DFT results

CoCrF₇ (I-4); r2SCAN+U+rVV10; theoretical direct gap E_g^dir 1.26 eV